Relaxed structures from a DFT study of the recoil ejection of Mo from the surface of initially bare Mo(100), then modified (added N: 2.5 per nm²)

They can include metastable forms, forms that only their symmetry keeps from distorting, and reference structures, such as a clean host or a free molecule. Many lattices were held, and may come from another functional. Learned potentials proposed many of the starting structures, and made any amorphous part.

A slab (56 Mo and 2 N atoms, net moment 9.7 μB), relaxed in r2SCAN with the first 16 atoms held:
58
Lattice="8.8926 0 0 0 8.8926 0 0 0 23.9" pbc="T T F"
Mo 2.223 0 2
Mo 6.67 0 2
Mo 0 2.223 2
Mo 4.446 2.223 2
Mo 2.223 4.446 2
Mo 6.67 4.446 2
Mo 0 6.67 2
Mo 4.446 6.67 2
Mo 0 0 3.572
Mo 4.446 0 3.572
Mo 2.223 2.223 3.572
Mo 6.67 2.223 3.572
Mo 0 4.446 3.572
Mo 4.446 4.446 3.572
Mo 2.223 6.67 3.572
Mo 6.67 6.67 3.572
Mo 0 2.223 5.112
Mo 4.446 2.223 5.112
Mo 2.223 4.454 5.112
Mo 6.669 4.454 5.112
Mo 0 6.67 5.105
Mo 4.446 6.67 5.105
Mo 2.223 8.885 5.112
Mo 6.669 8.885 5.112
Mo 2.223 2.223 6.683
Mo 6.669 2.223 6.683
Mo 0 4.448 6.738
Mo 4.446 4.448 6.738
Mo 2.223 6.67 6.716
Mo 6.669 6.67 6.716
Mo 0 8.891 6.739
Mo 4.446 8.891 6.738
Mo 0 2.223 8.246
Mo 4.446 2.223 8.246
Mo 0 6.67 8.249
Mo 4.446 6.67 8.249
Mo 2.223 4.489 8.258
Mo 6.669 4.489 8.258
Mo 2.223 8.85 8.258
Mo 6.669 8.85 8.258
Mo 2.223 2.223 9.73
Mo 6.669 2.223 9.73
Mo 0 4.449 9.921
Mo 4.447 4.449 9.921
Mo 2.223 6.67 9.917
Mo 6.67 6.67 9.917
Mo 0 8.891 9.921
Mo 4.447 8.891 9.921
Mo 2.221 0.178 11.312
Mo 6.667 0.178 11.312
Mo 2.221 4.269 11.312
Mo 6.667 4.269 11.312
Mo 0.008 6.67 11.251
Mo 4.454 6.67 11.251
Mo -0.001 2.223 11.39
Mo 4.446 2.223 11.389
N 2.223 2.223 11.862
N 6.669 2.223 11.862
